Computed values

| compound | space group | case | method | remark | result |
|---|---|---|---|---|---|
| In2Ga3As2Sb3 | R3m | -0.5% (10-10) biaxial strain | r²SCAN | without LO-TO splitting | highest zone-center phonon 252 cm⁻¹ |
| Au2AgCu2Sn | P-4m2 | - | PBEsol | - | Drude plasma energy (mean over directions) 5.824 eV; Drude plasma energy (in the basal plane) 5.805 eV; Drude plasma energy (along c) 5.860 eV; resistivity times mean free path, ρλ (mean over directions) 13.08 10⁻¹⁶ Ω m²; resistivity times mean free path, ρλ (in the basal plane) 12.79 10⁻¹⁶ Ω m²; resistivity times mean free path, ρλ (along c) 13.70 10⁻¹⁶ Ω m² |
| BaPdH2 | R-3m | - | AM05 | - | hole mass (harmonic mean over directions) 0.395 m_e |
| Ba3In2O6 | I4/mmm | -1% uniaxial deformation along [110] | HSE06 | - | calculated smallest direct gap 2.885 eV |